Calculated properties

- InLaS<sub>3</sub> [Pnma, orthorhombic]: r2SCAN shifted to the HSE06 gap index of refraction along a at a wavelength of 589 nm 3.06, refractive index along the b axis at 589 nm 3.05, c-axis refractive index at 589 nm 3.01
- TiSe<sub>2</sub>O<sub>6</sub> [R3, rhombohedral]: r2SCAN+rVV10 shifted to the HSE06 gap refractive index perpendicular to the c axis at 589 nm 2.17, c-axis refractive index at 589 nm 1.96
- Y<sub>5</sub>O<sub>10</sub>Te<sub>2</sub>Cl<sub>3</sub> [C2/m, monoclinic]: r2SCAN shifted to the HSE06 gap principal index of refraction at λ = 589 nm with vibration direction 20° from c 1.94, refractive index along the b axis at 589 nm 1.98, index of refraction at 589 nm along a principal axis tilted 20° from a 2.03
- LiK<sub>3</sub>As<sub>2</sub>O<sub>7</sub> [C222<sub>1</sub>, orthorhombic]: r2SCAN shifted to the HSE06 gap index of refraction along a at a wavelength of 589 nm 1.63, refractive index along the b axis at 589 nm 1.62, c-axis refractive index at 589 nm 1.61
- C<sub>4</sub>H<sub>16</sub>Cd<sub>2</sub>O<sub>15</sub>S [C2/c, monoclinic]: r2SCAN+rVV10 shifted to the HSE06 gap index of refraction at 589 nm along a principal axis tilted 16° from a 1.52, principal index of refraction at λ = 589 nm with vibration direction 33° from c 1.58, refractive index along the b axis at 589 nm 1.62
- C<sub>8</sub>H<sub>20</sub>N<sub>2</sub>NiO<sub>6</sub> [P2<sub>1</sub>/c, monoclinic]: r2SCAN+rVV10 shifted to the HSE06 gap index of refraction at 589 nm along a principal axis tilted 6° from a 1.55, refractive index along the b axis at 589 nm 1.56, refractive index at 589 nm approximately along c* 1.58
- RhFrF<sub>4</sub> [C2/c, monoclinic]: r2SCAN shifted to the HSE06 gap RI (589 nm, ⊥ bc plane) 1.73, c-axis refractive index at 589 nm 1.97, refractive index along the b axis at 589 nm 1.97
- C<sub>12</sub>H<sub>9</sub>MnO<sub>3</sub>S [P2<sub>1</sub>/m, monoclinic]: r2SCAN+rVV10 shifted to the HSE06 gap index of refraction at 589 nm along a principal axis tilted 29° from a 1.86, principal index of refraction at λ = 589 nm with vibration direction 22° from c 2.04, refractive index along the b axis at 589 nm 2.14
- CoNiTeO<sub>6</sub> [P4<sub>2</sub>nm, tetragonal]: r2SCAN+U shifted to the HSE06 gap refractive index perpendicular to the c axis at 589 nm 2.20, c-axis refractive index at 589 nm 2.40
- Mn2Si(P2O7)2 [C2/c]: r2SCAN+U shifted to the HSE06 gap principal index of refraction at λ = 589 nm with vibration direction 18° from c 1.60, index of refraction at 589 nm along a principal axis tilted 32° from a 1.61, refractive index along the b axis at 589 nm 1.63
- GaDy<sub>4</sub>SbS<sub>9</sub> [Aea2, orthorhombic]: r2SCAN shifted to the HSE06 gap index of refraction along a at a wavelength of 589 nm 2.92, refractive index along the b axis at 589 nm 2.85, c-axis refractive index at 589 nm 2.76
- AlBiBa<sub>2</sub>S<sub>5</sub> [Pnma, orthorhombic]: r2SCAN+rVV10 shifted to the HSE06 gap index of refraction along a at a wavelength of 589 nm 2.46, refractive index along the b axis at 589 nm 2.55, c-axis refractive index at 589 nm 2.50